First-principles data

r2SCAN+rVV10 run on B2H6 adsorbed on the clean β-Ga2O3(010) surface, coverage 0.73 per nm², intact (remark: the surface is metastable, as it has a lower form; at best metastable, as a reacted form is lower in r2SCAN+rVV10) finished: surface deformation energy = 0.11 eV, energy cost of distorting the adsorbate from its free geometry to its adsorbed geometry = 0.06 eV, interaction energy (E_int) of the distorted fragments, adsorbate and surface = -0.93 eV, Ec^nl contribution to E_ads = -0.23 eV
r2SCAN with semicore states run on amorphous In-Ga-O with In:Ga = 1:5, O atom (bonded to 1 In and 2 Ga at 1.88 to 2.13 Å) (the lower in coupling of 2 such), defect-free, quenched sample 2 (remark: such values missed their lab check; a learned potential made the glass) finished: NQCC C_Q for ¹⁷O = 5.27 MHz
r2SCAN meta-GGA run on Cu (Fm-3m), Ru-O pair (Ru on Cu's site and interstitial O), 108-site supercell, 2.00 Å apart, sharing 4 host neighbours, O beside 5 Cu finished: V_rel(pair) − ΣV_rel(isolated defects) = -0.1 Å3, maximum host-atom displacement = 0.24 Å, Bader charge on Ru = -0.01 e, shortest ruthenium-copper distance = 2.50 Å, off-center displacement of Ru = 0.13 Å, Bader charge on O = -1.10 e
r2SCAN with HSE06 band edges run on gallium monoarsenide, substitutional Fe on the Ga site (remark: unreliable, as a larger cell changes the relaxation energy greatly; this method missed its lab check on levels) finished: average phonon energy for electron capture in charge state 0 = 26 meV
r2SCAN ΔSCF on r2SCAN+rVV10 geometries run on hydroxylated (111) surface of bixbyite-type In2O3 with a bridging OH coverage of 3.4 nm⁻², surface In atom (bonded to 5 O; 1.7 Å below the surface's top heavy atom; one of 3 alike) (remark: its calibration, in a metal, may not carry over) finished: In 3d5/2 binding energy (referenced to the vacuum level, calibrated to one measured line) = 448.78 eV
r2SCAN on HSE06 geometries run on β-trisilicon tetranitride (P63/m), H-vacancy pair (H_i–Va_N), charge +1, spin 1/2, on the N site with 3 Si at a mean 1.73 Å, about Cs symmetry, nucleus: N with 3 Si at 1.71 to 1.75 Å, 1.71 Å from the atom with the most spin, mean of 2 alike (remark: this charge is never the stable one) finished: ¹⁴N quadrupole coupling constant e²qQ/h = -2.21 MHz, ∫(ρ↑ − ρ↓) dV over the atom's Voronoi cell = 0.040 electrons
r2SCAN ΔSCF run on amorphous In-Zn-O with In:Zn = 1:1, In atom (neighbours O at 2.11, 2.11, 2.18 and 2.20 Å; H at 1.86 Å; nearest metal Zn at 3.03 Å; 1.86 Å from the defect) at an O vacancy holding one H (charge +1; as H on metal; the missing O was bonded to 2 In and 1 Zn; nearest metals Zn at 1.9 Å, In at 1.9 Å, In at 2.1 Å, Zn at 3.4 Å and Zn at 3.5 Å) (remark: not checked against measurements; a learned potential made the glass; without the cell's charged background, about 0.2 eV higher per unit of positive charge) finished: XPS chemical shift ΔEb of the In 3d level relative to its mean in the defect-free film = 0.34 eV
transition-state theory on r2SCAN+rVV10 run on clean tungsten (110) surface, bis(cyclopentadienyl)dimethylhafnium adsorbed on a full inhibitor layer of acetic acid (bound by AcOH → C2H3O2* + ½ H2; 7.4 per nm²), less one molecule per cell,, 1.48 nm² cell, gas at 10 Pa (remark: not checked against measurements; with estimated vibrations) finished: log10 of the equilibrium fractional coverage by the intact molecule at 250 °C, ignoring reactions = -10.1
harmonic transition-state theory on r2SCAN+rVV10//rev-vdW-DF2 run on Si2H6* dissociation to 2 SiH3* on the Mo(110) surface covered with 2.9 (CH3)3CN per nm², 1.75 nm² cell (remark: the same calculation in rev-vdW-DF2 missed its lab check on clean surfaces' barriers; it may split as it lands; the path may rise further; only an estimate, as no saddle converged) finished: log10 of the forward rate coefficient in s⁻¹ at 200 °C = 8.9, log10 of the forward rate coefficient in s⁻¹ at 300 °C = 9.3, log10 of the forward rate coefficient in s⁻¹ at 400 °C = 9.5
RPBE + a wind-force scattering model run on metallic silver (Fm-3m), exchange of a solute Ga atom with a neighboring Ag vacancy, 2.9 Å jump with fractional vector 0, 0.5, 0.5 (remark: the same calculation in r2SCAN missed its lab check) finished: electron-wind parameter K = ρZ_wind for I ∥ jump vector, counted negative when the wind drives the atom along the electron flow = -373 uOhm cm
HSE06 ΔSCF on r2SCAN geometries run on amorphous phase of In-Ga-Zn-O with 1:3:6 cation stoichiometry, O atom (neighbours Ga at 1.85 Å (which has 4 O), Zn at 2.01 Å (4 O), Zn at 2.04 Å (3 O), Zn at 2.29 Å (4 O); 3.11 Å from the defect) at an O vacancy (charge 0; the missing O was bonded to 1 In and 2 Zn; nearest metals Zn at 1.6 Å, Zn at 1.7 Å, In at 1.9 Å, Zn at 3.0 Å and Zn at 3.0 Å) (remark: not checked against measurements; a learned potential made the glass) finished: XPS chemical shift ΔEb of the O 1s level relative to its mean in the defect-free film = -0.22 eV
rev-vdW-DF2 run on surface reaction SiHN(C(CH3)(NCH(CH3)2))(CH(CH3)2)(ads) → iPr-amd(ads) + SiH(ads) on NiSi2(111) with Si termination, iPr-amd: N,N'-diisopropylacetamidinate (remark: the saddle has no imaginary mode on a rigid slab; the saddle is mainly another motion than the bond's breaking) finished: N-Si bond length in the transition state (breaking bond) = 3.32 Å, net QTAIM charge on the adsorbate in the transition state = -0.70 e, zero-point energy contribution to the forward activation barrier = -0.07 eV
r2SCAN meta-GGA run on InGaZnO4 in the amorphous state, In atom (neighbours O at 2.18, 2.20, 2.22, 2.22, 2.25 and 2.32 Å; nearest metal Zn at 3.06 Å; 3.92 Å from the defect) at an O vacancy (charge +1; the missing O was bonded to 2 In and 2 Zn; nearest metals In at 2.1 Å, Zn at 2.4 Å, In at 2.4 Å, Zn at 2.8 Å and Zn at 3.8 Å) (remark: a learned potential made the glass; it may ionize in a larger cell; this form is never the stable one in HSE06) finished: s-like net spin within the atom's PAW radius = 0.013 electrons, p component of the local spin magnetization in the PAW sphere = 0.003 electrons, l = 2 spin population in the atom's PAW augmentation sphere = 0.000 electrons
r2SCAN+rVV10//rev-vdW-DF2 run on *CH3CCH → *CH3C + *CH on the Al-terminated (110) facet of Al3Ti (remark: not checked against measurements) finished: ΔE of reaction with adsorbates at infinite separation = 0.35 eV
r2SCAN with HSE06 band edges + a polaron self-interaction correction run on MgAl2O4 spinel (Fd-3m), Be on Al's site (remark: the host's gap may be too narrow; this method missed its lab check) finished: (0/-) CTL above the VBM = 2.33 eV, (0/-) CTL below the CBM = 4.85 eV
ωB97M-V//ωB97X-D3(BJ) run on bond scission in a free GaF2(NH2) molecule to form GaF2 and NH2 (remark: not checked against measurements) finished: dissociation energy at 0 K = 3.69 eV
r2SCAN meta-GGA run on rhodium aluminide (Pm-3m), carbon trapped by the rhodium vacancy (remark: not checked against measurements) finished: common logarithm of the vacancy content per matrix atom that puts half of the C in C–vacancy complexes at 100 °C = -18.6, common logarithm of the vacancy content per matrix atom that puts half of the C in C–vacancy complexes at 400 °C = -10.6, common logarithm of the vacancy content per matrix atom that puts half of the C in C–vacancy complexes at 800 °C = -6.9
HSE06 (relaxed in HSE06) run on amorphous indium gallium zinc oxide (In:Ga:Zn = 1:3:2 in atomic ratio) with interstitial hydrogen, 168-atom sample no. 4 (remark: a learned potential made the glass; not checked against measurements; the RPA puts such levels lower in energy) finished: charge transition level ε(+1/-1) below the CBM using the lowest-energy site of each charge state (-1 state restricted to the hydride) = -0.58 eV, depth of the thermodynamic transition level ε(+1/-1) below the CBM, using the most stable site for each charge = -0.19 eV
transition-state theory on ωB97M-V//r2SCAN+rVV10 run on OH-terminated amorphous TiO2 (4.1 OH nm⁻²), reaction HfCp(OMe)3 → Hf(C5H5)(OMe)2* + OMe* (HfCp(OMe)3 = (cyclopentadienyl)trimethoxohafnium), 1.46 nm² cell, gas at 10 Pa (remark: r2SCAN+rVV10 missed its lab check on sticking probabilities; one patch of a glass that a learned potential made; the saddle may be that of another motion; with estimated vibrations) finished: log10[k(250 °C)/s⁻¹] for the adsorbed precursor state reacting = 7.2
transition-state theory on r2SCAN+rVV10 run on (0001) surface of fluorinated α-Al2O3, 10.2 F atoms/nm², ligand transfer F* + Si(CH3)4 → CH3* + SiF(CH3)3, which hands CH3 to a top Al atom (originally bonded to 2 O and 2 F), 1.37 nm² cell (remark: this method missed its lab check on barriers; a higher saddle may lie on the way; the starting site has a lower form) finished: log10 of the rate constant (s⁻¹) from the adsorbed state at 150 °C = 0.3, log10 of the rate constant (s⁻¹) from the adsorbed state at 250 °C = 2.6, log10 of the rate constant (s⁻¹) from the adsorbed state at 350 °C = 4.1
HSE06 ΔSCF on r2SCAN geometries run on diamond cubic Si (Fd-3m), interstitial Zn, charge 0, atom: Si with 4 Si at 2.36 to 2.41 Å and 1 Zn at 2.46 Å, 2.5 Å from the defect (remark: such values missed their lab check; one k-point can split like atoms by about 0.3 eV; the frozen core may make Si's shifts 10 to 20% too large) finished: Si 2p core-level binding energy shift from the defect-free crystal = 0.25 eV
r2SCAN on r2SCAN+rVV10 geometries run on ZrO2(-111) (monoclinic, clean surface), Mo atom (in ClMoO2; bonded to 2 O and Cl, and to 2 O of the surface) of the adsorbed product of the step MoO2Cl2 → MoO2Cl* + Cl*, coverage 0.75 per nm² (remark: the product may have lower forms) finished: Mo Bader charge (ground state) = 2.60 e
HSE06 hybrid DFT run on fluorine substituting for oxygen in amorphous indium gallium zinc oxide (In:Ga:Zn = 1:2:1), at an O site originally bonded to Zn at 1.99 Å, In at 2.16 Å, Ga at 2.18 Å, In at 2.23 Å (remark: a learned potential made the glass; not checked against measurements; one site in one model) finished: energy of reaction of ½F2 with the oxygen vacancy of charge 0 to give a filled site of charge +1 (Fermi level at the bottom of the conduction band, negative if energetically favourable) = -4.59 eV, energy of reaction of ½F2 with the oxygen vacancy of charge +2 to give a filled site of charge +1 (Fermi level at the bottom of the conduction band, negative if energetically favourable) = -5.38 eV
rev-vdW-DF2 run on surface dissociation step CH3N(CH)CH3* + * → CH3N(C)CH3* + H* on Al/Ni-terminated NiAl(110) finished: C-H bond length in the transition state (breaking bond) = 1.54 Å, modulus of the imaginary harmonic frequency of the transition structure on a rigid slab = 695 1/cm, net QTAIM charge on the adsorbate in the transition state = -0.58 e, zero-point energy contribution to the forward activation barrier = -0.15 eV